Calculated properties

crystal, theory, remark, common logarithm of the high-pressure limiting rate coefficient in cm³ molecule⁻¹ s⁻¹ at 100 °C, common logarithm of the high-pressure limiting rate coefficient in cm³ molecule⁻¹ s⁻¹ at 200 °C, common logarithm of the high-pressure limiting rate coefficient in cm³ molecule⁻¹ s⁻¹ at 300 °C, common logarithm of the high-pressure limiting rate coefficient in cm³ molecule⁻¹ s⁻¹ at 400 °C
the gas-phase ligand exchange HfHCl3 + SiH4 → HfH2Cl2 + SiH3Cl, transition-state theory with Eckart tunneling on r²SCAN-D4//ωB97X-D3(BJ), not checked against measurements, -27.8, -24.8, -22.8, -21.4
gas-phase reaction Rh(C2H4)2Cp + HBr = Rh(C2H4)2Br + CpH, transition-state theory with Eckart tunneling on PW6B95-D3(BJ)//ωB97X-D3(BJ), the same calculation in ωB97M-V missed its lab check on rates, -24.5, -22.3, -20.8, -19.7
gas-phase abstraction W((CH3)3CN)2(N(CH3)2)2 + CH3 → W((CH3)3CN)2(CH3NCH2)(N(CH3)2) + CH4, transition-state theory with Eckart tunneling on PBE0-D3(BJ)//ωB97X-D3(BJ), not checked against measurements, -15.7, -15.3, -15.0, -14.7
gas-phase protonolysis Hf(N(CH3)2)4 + CH3OH → Hf(N(CH3)2)3(CH3O) + HN(CH3)2, transition-state theory with Eckart tunneling on r²SCAN-D4//ωB97X-D3(BJ), "the same calculation in ωB97M-V missed its lab check on rates; overstated, as the saddle lies below the reactants", -9.6, -10.4, -11.1, -11.6